With PBE0-D3(BJ) on r2SCAN+rVV10 geometries, we obtain for one H2O molecule in amorphous GeSe2 (at one cell's bottleneck, centred 2.38 Å from the nearest atom of the undisturbed glass, closest contact H to Se 2.55 Å) (remark: not checked against measurements; a learned potential made the glass) a permeation barrier (highest point on the lowest-barrier path through the glass, relative to the free gas) of 0.13 eV and a diffusion barrier (highest point on the lowest-barrier path through the glass, relative to the lowest-energy site) of 0.69 eV.
With r2SCAN+rVV10, we obtain for one Ar atom in amorphous Na2Si2O5 (at one cell's bottleneck, in a ring of 2 Na, 5 Si and 7 O atoms, centred 1.3 Å from the nearest atom of the undisturbed glass, closest contact Ar to O 2.60 Å) (remark: not checked against measurements; a learned potential made the glass; bonds of the glass change) a permeation barrier (highest point on the lowest-barrier path through the glass, relative to the free gas) of 1.44 eV, a diffusion barrier (highest point on the lowest-barrier path through the glass, relative to the lowest-energy site) of 1.38 eV and a change in the permeation barrier due to zero-point motion of 0.03 eV.
Calculations on one H2O molecule in La2Si2O7 with an amorphous structure (closest guest–host pair H···O at 1.39 Å, in one cell's bottleneck centred 1.57 Å from the nearest atom of the glass without the guest) with r2SCAN+rVV10 (remark: not checked against measurements; a learned potential made the glass; bonds of the glass change; for the intact gas, which may also react with the glass; what the saddle joins is unconfirmed; the barrier is only a lower bound for its path; a lower path may be missing) yield a permeation barrier (highest point on the lowest-barrier path through the glass, relative to the free gas) of 0.74 eV, a diffusion barrier (highest point on the lowest-barrier path through the glass, relative to the lowest-energy site) of 1.87 eV and a change in the permeation barrier due to zero-point motion of 0.09 eV.
Calculations on one H2O molecule in As2Se3 with an amorphous structure (closest guest–host pair H···Se at 2.22 Å, in one cell's bottleneck centred 2.18 Å from the nearest atom of the glass without the guest) with r2SCAN on r2SCAN+rVV10 geometries (remark: not checked against measurements; a learned potential made the glass; a lower path may be missing) yield a permeation barrier (highest point on the lowest-barrier path through the glass, relative to the free gas) of 0.44 eV and a diffusion barrier (highest point on the lowest-barrier path through the glass, relative to the lowest-energy site) of 0.83 eV.